Computed values

Si(NH2) + F channel of gas-phase SiF(NH2) dissociation
functional: CCSD(T)//ωB97X-D3(BJ)
remark: not checked against measurements
bond strength (BDE, 0 K): 6.33 eV

CN adsorbed on Al/Ir-terminated IrAl(110), lateral cell area: 1.02 nm²
functional: rev-vdW-DF2
remark: not checked against measurements
average formation energy per adsorbate at a coverage of 7.8 nm⁻², relative to gas-phase CH4, NH3 and H2: 2.37 eV
average formation energy per adsorbate at a coverage of 11.7 nm⁻², relative to gas-phase CH4, NH3 and H2: 2.97 eV

Al7BN8 in Cm, monoclinic, O interstitial (O(i)), alloy with an ordered atomic arrangement
functional: HSE06 hybrid DFT
remark: a lower state may be missing; this method missed its lab check
lowest stable charge state: -2 e

one oxygen atom introduced into the amorphous W2C structure, single-cell value without ZPE, topmost saddle of the optimal percolation path, neighbors W (1.91 Å), W (1.93 Å), W (1.96 Å)
functional: RPBE on rescaled r2SCAN geometries
remark: not checked against measurements; for H in metallic glasses such barriers are mostly above the measured ones; a learned potential made the glass
permeability activation energy EΦ per atom referenced to ³O2(g): 1.04 eV
energy barrier to diffusion E_diff: 2.81 eV

amorphous SiO2 dried to 1.4 free OH per nm², with strained Si atoms exposed, reaction HfCp(NMe2)3 → Hf(C5H5)(NMe2)2* + NMe2* (opening one of the surface's Si-O bonds; HfCp(NMe2)3 = (cyclopentadienyl)tris(dimethylamido)hafnium), slab cell with a surface area of 1.45 nm²
functional: ωB97M-V//r2SCAN+rVV10
remark: r2SCAN+rVV10 missed its lab check on barriers; a lower path may exist; an unconfirmed saddle; one patch of a glass that a learned potential made; the slab has a lower form
energy of the transition state with respect to the separated reactants: -2.48 eV

amorphous InGaZnO4, O atom (bonded to 2 In and 2 Zn; 2.89 Å from the defect) at interstitial H (charge -1; as H on metal; nearest metals Zn at 1.8 Å, In at 1.8 Å, In at 2.6 Å, In at 3.2 Å and Ga at 3.3 Å)
functional: LAK on r2SCAN geometries
remark: such values missed their lab check; a learned potential made the glass; usually not the lowest form at this charge; includes a lasting rearrangement of the glass; the sign means little, as η is near 1
¹⁷O NMR quadrupolar coupling parameter C_Q: 3.19 MHz

gaseous CoCl2(NMe3), name: dichloro(trimethylamine)cobalt
functional: binary-encounter-Bethe (BEB) theory on Hartree-Fock orbitals with an ωB97M-V threshold
remark: not checked against measurements; Hartree-Fock's electronic state may differ from DFT's
Maxwellian EII rate coefficient at kT_e = 2 eV: 3.9e-16 m³/s
Maxwellian EII rate coefficient at kT_e = 3 eV: 3.3e-15 m³/s
Maxwellian EII rate coefficient at kT_e = 5 eV: 2.3e-14 m³/s
Maxwellian EII rate coefficient at kT_e = 10 eV: 1.2e-13 m³/s

aqueous cleavage of the B-O bond of B(OH)2-OSi(OH)3 (a cluster model of borosilicate glass) by HF2⁻ with NH4⁺, with 3 extra water molecules treated explicitly, 1 mol L⁻¹ preassembled etchant, via an associative pathway
functional: LC-ωPBE-D3(BJ)/SMD//B3LYP-D4
remark: this method missed its lab check
Gibbs energy of activation at 25 °C taken as the largest increase from the reactants or any preceding minimum: 45.4 kJ/mol
log10(k_Eyring/s⁻¹) per bond at 25 °C with 1 mol/L pre-associated etchant: 4.8

tantalum nitride (TaN) in P-6m2, hexagonal, He bound to the N vacancy, He coordination: 2 N + 4 Ta
functional: r2SCAN meta-GGA
He Bader charge: -0.16 e
volume of the He atom's Bader basin: 3.7 Å3

amorphous Al2O3 with 7.2×10¹⁴ OH/cm², reaction Mo(MeCp)(CO)2(NO) → Mo(MeCp)(CO)(NO)* + CO (Mo(MeCp)(CO)2(NO) = dicarbonyl(methylcyclopentadienyl)(nitrosyl)molybdenum) at a full inhibitor layer of bis(dimethylamino)dimethylsilane (bound by SiMe2(NMe2)2 + H* → SiC4H12N* + C2H7N; 1.8 per nm²), slab cell with a surface area of 1.11 nm²
functional: r2SCAN+rVV10
remark: an unconfirmed saddle; one patch of a glass that a learned potential made; the slab has a lower form
length of the reacting Mo–O bond in the transition-state structure: 2.24 Å
length of the reacting Mo–C bond in the transition-state structure: 2.56 Å

RuH(PF3)(ads) on RuAl(100) with Al termination
functional: rev-vdW-DF2
minimum adsorbate–surface Ru–Al distance: 2.41 Å
nearest-neighbor distance from adsorbate Ru to surface Ru: 2.88 Å
Ru–P bond distance in the adsorbate: 2.18 Å
d_max(F-P) within the adsorbate: 1.60 Å
Ru–H bond distance in the adsorbate: 1.64 Å

gaseous La(NH2)3, name: triamidolanthanum
functional: ωB97X-D3(BJ)
energy of zero-point vibrations: 1.943 eV

the aqueous cleavage of the Zr-N bond of Zr(OH)3-NHZr(OH)3 (a cluster model of the oxidised surface of a nitride of Zr) by HCl, 3 further explicit waters, etchant at 1 mol/L, its parts already together, a path on which the metal first binds the new group
functional: r2SCAN-D4/SMD//B3LYP-D4
remark: this method missed its lab check; no saddle was found, so a constrained structure stands in for it; includes the metal's uptake of water; the metal may hold too few waters; forms with a further bridge, which can be much lower, were left out
G_rel(TS2) at 25 °C (Zr–N bond rupture, isolated reactants = 0): -111.0 kJ/mol

F adatom on the Ru(0001) surface with an initial O areal density of 11.8 nm⁻², lateral cell area: 1.02 nm²
functional: rev-vdW-DF2
net atoms-in-molecules (AIM) charge of the adsorbate: -0.57 e
change in work function due to adsorption: 0.35 eV
highest harmonic vibrational frequency of the adsorbate: 509 cm⁻¹

gaseous FeCpEt(CO), name: carbonyl(cyclopentadienyl)(ethyl)iron
functional: r2SCAN-D4//ωB97X-D3(BJ)
remark: not checked against measurements; a ground state's spin is unsure
vertical IP: 6.90 eV
IP_ad: 6.80 eV

clean Cu(111), reaction Hf(MeCp)2Me(OMe) → Hf(MeCp)2(OMe)* + Me* (Hf(MeCp)2Me(OMe) = methoxo(methyl)bis(methylcyclopentadienyl)hafnium) at a full inhibitor layer of acetic acid (bound by AcOH → C2H3O2* + ½ H2; 6.7 per nm²), slab cell with a surface area of 1.48 nm²
functional: r2SCAN+rVV10
remark: not checked against measurements; a higher saddle may lie on the way; a lower path may exist; an unconfirmed saddle; its electronic state is in doubt; the inhibitors move aside, over an unknown barrier
energy of the transition state with respect to the separated reactants: 2.24 eV
activation barrier from the adsorbed state: 2.84 eV
change in transition-state energy on inhibition, inhibited minus uninhibited, most favourable site on each surface: 2.87 eV

F solute atom at a CSL interface of Cu(111) and Ru(0001), Γ = 1/0.72 atoms/nm², 13:12 interface supercell, twisted by 16.1°, Ru lattice strained -2.7% and -2.7%
functional: r2SCAN meta-GGA
remark: not checked against measurements; an idealized interface, with no sites tried inside the Ru; the conductor would break within itself first
E_seg^FS, solute from a bulk substitutional site in Cu to the Cu fracture surface (negative = binding): -2.42 eV

N on O's site in amorphous In-Ga-Zn oxide (In:Ga:Zn = 2:1:2), at an O site originally bonded to Ga at 1.94 Å, Zn at 1.98 Å, Zn at 1.99 Å, In at 2.22 Å, Fermi level at the conduction band minimum, against ½N2 and ½O2
functional: DD-PBE0
remark: a learned potential made the glass; not checked against measurements, and a related check on crystals missed; one site in one model; includes a lasting rearrangement of the glass
defect formation energy, q = +1: 5.81 eV

amorphous InZnO_x (In/Zn = 1/1), O atom (neighbours Zn at 1.93 Å (which has 4 O), Zn at 1.97 Å (3 O), In at 2.21 Å (5 O), In at 2.49 Å (5 O); 2.77 Å from the defect) at an O vacancy holding one H (charge -1; as H on metal; the missing O was bonded to 2 In and 1 Zn; nearest metals In at 1.6 Å, In at 1.8 Å, Zn at 2.3 Å, In at 3.2 Å and In at 3.3 Å)
functional: LAK on r2SCAN geometries
remark: such values missed their lab check; a learned potential made the glass; the structure isn't a minimum in HSE06; it may ionize in a larger cell; metals trap two of the electrons, and in HSE06 such forms are almost never as stable as charge +1
¹⁷O NMR quadrupolar coupling parameter C_Q: 2.56 MHz
quadrupolar asymmetry: 0.22

antipolar orthorhombic (Pbca) Hf0.5Zr0.5O2 with Ge on 6.25% of the cation sites, clamped to the polar phase's (001) plane at +2% biaxial strain, in its own lowest orientation, one quasi-random Hf15Zr15Ge2O64 cell
functional: r2SCAN+rVV10
remark: not checked against measurements
shortest pseudocubic lattice parameter: 4.910 Å
intermediate pseudocubic lattice constant: 5.118 Å
longest pseudocubic lattice constant: 5.383 Å

AlN(10-10) with all top-layer Al and N atoms singly terminated by OH and H, respectively, etch step *Al + *OH + HCl(g) → *Al-Cl + H2O(g) (HCl turning OH into H2O), 0.93 nm² slab model
functional: r2SCAN+rVV10
remark: not checked against measurements; the surface is metastable, as it has a lower form
energy of the separated products relative to the separated reactants: -0.17 eV
reaction energy before product desorption (relative to isolated reactants): -0.73 eV
energy required to desorb the volatile reaction product: 0.56 eV

zinc-doped ZrO2 in the polar Pca2_1 phase, Zn on 3.12% of cation sites with compensating V_O on 1.56% of O sites, ε_biax = 0%, (111) film, one Zr31ZnO63 SQS, monodomain, axes: 1 long, 3 along P (P = 0 in fluorite)
functional: r2SCAN meta-GGA
remark: not checked against measurements
clamped-film piezoelectric coefficient d33,f along the film normal: -2.45 pm/V

gas-phase reaction e + CH2FCN → CH2CN + F⁺ + 2e, parent molecule: fluoroacetonitrile
functional: PBE0-D3(BJ)//ωB97X-D3(BJ)
thermodynamic threshold energy at 0 K: 21.47 eV

ZnMe2 adsorbed on bare NiSi(010), in the setting Pnma, whose b is the shortest axis, coverage 0.89 per nm², reacted: split into ZnCH3 (on Ni and Si) and CH3 (on Si), 1 Zn-C bond opened
functional: vdW-DF2
remark: not checked against measurements; the thin slab distorts; the surface is metastable, as it has a lower form; other products may be lower
reactive adsorption energy from the gas (negative if exothermic): -1.54 eV